DFT results

bare β-Ga2O3(010), surface Ga atom (bonded to 5 O; 1.7 Å below the adsorbate-free surface's top heavy atom) beside the adsorbed product of the step Hf(NMe2)4 → Hf(NMe2)3* + NMe2*, coverage 0.73 per nm² by r²SCAN ΔSCF on r²SCAN+rVV10 geometries (remark: its lab check passed, but had no case like this; the surface is metastable, as it has a lower form; the product may have lower forms) => core-level Ga 2p3/2 binding-energy shift (relative to the substrate's own line) 0.59 eV, initial-state part of the Ga 2p3/2 shift (relative to the substrate's own line) 0.66 eV, final-state (screening) part of the Ga 2p3/2 shift (relative to the substrate's own line) -0.07 eV